{"formula": "freestanding ZrO2 membrane with (010) faces and 6 cation layers, derived from the antipolar orthorhombic Pbca polymorph", "case": "hkl in the 10.1 × 5.3 × 5.1 Å cell setting, O → 2 F substitution at a coverage of 2 per 51 Å² on each surface", "xc": "r²SCAN+rVV10", "remark": "not checked against measurements", "interlayer relaxation between cation layers 1 and 2 relative to the bulk (numbered from the surface, averaged over both faces) [%]": -1.2, "interlayer relaxation between cation layers 2 and 3 relative to the bulk (numbered from the surface, averaged over both faces) [%]": 0.3, "interlayer relaxation between cation layers 3 and 4 relative to the bulk (numbered from the surface, averaged over both faces) [%]": -0.2}